* cubic barium titanate: TPSS calculated band gap E_g 1.87 eV; vs experimental value: band gap 3.41 eV (thermal gap from high-temperature equilibrium conductivity (above 600 C), conductivity minimum vs PO2)
* HfZr3O8 (hafnium zirconium oxide) [I-42m, no. 121], neutral vacant oxygen site (Va_O) (next to 1 Hf and 1 Zr), 24-atom supercell, referenced to the pure elements: SevenNet-l3i5 (machine-learned potential) defect formation energy 5.99 eV
* LiP5 (lithium phosphide) [Pna2_1, no. 33], (100) face, 15.8 Å slab: GGA-PBEsol (remark: doubtful: the cells may differ in a second way, such as a distortion that only some of them made, so their differences needn't come from the stated change) ionization potential (IP) 4.56 eV
* TiIrSi2 (titanium iridium silicide) [Pmc2_1, no. 26], neutral vacant titanium site (Va_Ti), 32-atom supercell, referenced to the pure elements: GGA-PBEsol defect formation energy 1.45 eV
* Co3NiSi8 (cobalt nickel silicide) [I4/mmm, no. 139], neutral silicon self-interstitial (Si_i), 24-atom supercell, referenced to the pure elements: r²SCAN (remark: doubtful: it includes the strain energy of another functional's geometry) defect formation energy 3.59 eV
* MgZnO2 (magnesium zinc oxide) [P3m1, no. 156], (11-20) face, 9.8 Å slab: HSE06@PBE calculated band gap E_g 3.86 eV; vs experimental value: Mg0.5Zn0.5O (alloy): band gap 4.5 eV (film)
* Zn3SeTe2 [P3m1, no. 156]: Stillinger-Weber (force field) elastic stiffness constant C44 25.23 GPa, polycrystalline Poisson's ratio ν (Hill average) 0.321, longitudinal sound velocity v_l (polycrystalline) 4.398 km/s, speed of sound (shear waves, polycrystal) 2.260 km/s, Θ_D (elastic) 252.8 K
* titanium (Ti), (11-20)-oriented film, ~9 Å thick: GGA-PBEsol workfunction 3.30 eV
* dinickel germanide (Ni2Ge) [Pnma, no. 62], (010) face, 7.6 Å slab: SevenNet-l3i5 (machine-learned potential) E_surf 1.39 J/m^2
* MgCd2ZnSe4 (magnesium cadmium zinc selenide) [I-4, no. 82]: GGA-PBE atomic volume 27.7 Å³ per atom
* GaAlPSb [P3m1, no. 156]: PET-OMat-S (machine-learned potential) B_0 57 GPa
* Sc4Ir7Si6 (scandium iridium silicide) [Im-3m, no. 229], titanium dopant on a scandium site (Ti_Sc), substitution level 1/8: r²SCAN lattice parameter a 8.005 Å, mean dopant-site bond length (CN = 12) 2.829 Å, relative change in volume per atom -0.698 %